According to DFT-PBE, ScGaAlInO₆ [R3] (remark: doubtful: it includes the strain energy of another functional's geometry) has a ΔH_mix relative to ScGaAl₂O₆ (R3) and ScGaIn₂O₆ (R3) of 28.90 meV/atom.